Computed values

According to r2SCAN on r2SCAN+rVV10 geometries, a C atom (bonded to 3 H and O; C-O 1.42 Å; one of 2 alike) of intact adsorbed Hf(OMe)4 on amorphous SiO2 surface with Si-CH3 species at an areal density of 4.1 nm⁻² (at a coverage of 0.69/nm²) (remark: one small patch, and a learned potential made the glass) has a ground-state Bader charge of C of 0.57 e, an atoms-in-molecules (AIM) charge on C with the core vacancy present and its charge counted of -0.56 e, an adsorbate Bader electron gain in the core-hole state (overstates charge transfer) of 0.10 and a range of initial-state C 1s core-level shifts among like atoms (max − min) of 0.22 eV.

At the r2SCAN on r2SCAN+rVV10 geometries level, a C atom (bonded to 3 H and Si; one of 3 alike) of intact adsorbed SiMe3F on (0001) face of ruthenium with 25% of its hcp hollows filled by oxygen in a 2×2 superstructure (at a coverage of 0.99/nm²) shows a ground-state Bader charge of C of -0.77 e and a range of initial-state C 1s core-level shifts among like atoms (max − min) of 0.07 eV.